{"formula": "Ba5Sr5Mg2", "sg": "C2/m", "xc": "HSE", "density of states within about 0.4 eV of the Fermi energy [states/eV per atom]": 1.159}
{"formula": "trigonal Ga₂Ni₂LaMg", "sg": "P3̄m1", "case": "(112̄0) surface plane, 4.2 Å thick film", "xc": "HSE", "density of states within about 0.2 eV of the Fermi energy [states/eV per atom]": 0.547}
{"formula": "Sr2CaPbSe4", "sg": "P2/m", "case": "neutral Sr vacancy (site 2 of 2), 32-atom cell", "xc": "r²SCAN+SOC", "calculated widest gap in the density of states around E_F [eV]": 2.192, "calculated occupied-unoccupied gap [eV]": 0.000}
{"formula": "tetragonal CoCrV₂", "sg": "P4/mmm", "case": "neutral Cr-site vacancy, 32-atom cell, μ_i = μ_i(pure element)", "xc": "r²SCAN+rVV10", "remark": "doubtful", "E_form [eV]": 2.30}